monoclinic hafnium oxide, neutral oxygen-site vacancy (VO) (on the site with bonds of Hf 2.14, Hf 2.16, Hf 2.24, Hf 2.25 Å), q = 0
functional: RPA+ on HSE06's orbitals
remark: this method missed its lab check
defect formation energy (reference: ½ O2, isolated molecule): 6.91 eV

tripotassium hydrogen diselenate(100) surface (C2/c), K termination above 2 O, from the bulk band edges
functional: r2SCAN meta-GGA
EA: 1.32 eV

hafnium triselenide (P21/m), neutral hafnium-site vacancy (VHf), Hf-rich
functional: r²SCAN+rVV10
remark: ends as Se on Hf's site beside a vacancy of Se
E_form: 6.23 eV

Ge1 Mn1 Nb1 (P-62m), neutral germanium-site vacancy (VGe), site 1a at 0 0 0, Ge-rich
functional: r2SCAN meta-GGA
unrelaxed E_form: 3.45 eV
change in net magnetisation: 1.5 μ_B

diamond-cubic carbon, palladium interstitial migration, q = 0
functional: HSE06 hybrid DFT
migration energy barrier for 3D percolation: 3.88 eV

c-silicon, gold–phosphorus complex (AuSi–PSi)
functional: HSE06 hybrid DFT
remark: at or just beyond a band edge in HSE06
(2+/+) double donor level above the valence band: -0.04 eV
(2+/+) double donor level below the conduction band: 1.18 eV
(-/2-) double acceptor level above the valence band: 1.21 eV
(-/2-) double acceptor level below the conduction band: -0.07 eV

ordered zinc blende SiGe, vanadium interstitial migration, q = 0, unpaired electrons: 1
functional: HSE06 hybrid DFT
remark: If the spin changes on the way, to 5 unpaired electrons, the barrier in r2SCAN could be as low as 0.89 eV; If the spin changes on the way, to 5 unpaired electrons, the barrier in HSE06 could be as low as 0.68 eV; If the spin changes on the way, to 3 unpaired electrons, the barrier in r2SCAN could be as low as 1.07 eV; If the spin changes on the way, to 3 unpaired electrons, the barrier in HSE06 could be as low as 0.86 eV
migration energy (E_m) for three-dimensional transport: 1.34 eV

O12 Sr3 Ta4(110) surface (Im-3), half a plane of O termination above SrTa2O2, 4 O and Sr2Ta2O2
functional: r2SCAN meta-GGA
E_vac − E_F: 3.63 eV